Computed values

crystal & space group & system & functional & result & experiment \\
\hline
UNI & #129 & - & rVV10 & density ρ 8.567 g cm⁻³; mean nearest-neighbor separation 2.669 Å; a 3.947 Å; lattice constant c 9.430 Å; mean distance between the iodine site and the 4 closest atoms 3.437 Å & a = 3.99, c = 9.206 Å (PbFCl type) \\
Co$_{2}$Al$_{3}$ intermetallic & #194 & under 6 GPa & GGA-PBEsol & density of electronic states g(E) within roughly 0.2 eV on either side of the Fermi level 0.767 states/eV per atom & - \\
Sr3Li4Si2 & C2/m & - & r²SCAN & density of electronic states g(E) within roughly 0.2 eV on either side of the Fermi level 0.356 states/eV per atom & - \\
Fr$_{2}$AsOF$_{5}$ & #107 & uniaxial [110] strain of -2.4%, laterally clamped & DFT-LDA & hole effective mass (harmonic mean over directions) 1.891 m₀ & - \\